BEEF-vdW run on WCl4 (C2/m) finished: spin magnetic moment of W = 0.00 μ_B
optB88-vdW run on W10O29 (P2/m) finished: spin magnetic moment of W = 0.00 μ_B